| crystal | symmetry | theory | density ρ [g/cc] | energy above the convex hull of competing phases [meV atom⁻¹] | cohesive energy Ec [eV per atom] | D(EF) [per eV per atom] |
|---|---|---|---|---|---|---|
| Pt₂AsTe₃ | C2/m | r2SCAN | 9.64 | 88 | 3.89 | 0.27 |
| Bi₁₅ZrBa₄₀O₁₆ | I4/mmm | r²SCAN+rVV10 | 6.08 | 110 | 4.32 | 0.00 |